Simulation summary

We ran r2SCAN+rVV10 on a Ni2Si (001) (Pnma)/HfO2 (110) (Pca21) junction (remark: this method failed a lab check: work of separation) and found that its interface separation energy is 2.43 J m-2.